Computed values

According to r²SCAN, PbVO2H [P4/mmm, no. 123] (remark: not the ground state) has a net spin moment of 0.4 μB/atom. According to GGA-PBEsol, Co2Fe3 [C2/m, no. 12] (+2.4% (001) biaxial strain, out-of-plane dimension fixed) has a net spin moment of 2.3 μB/atom.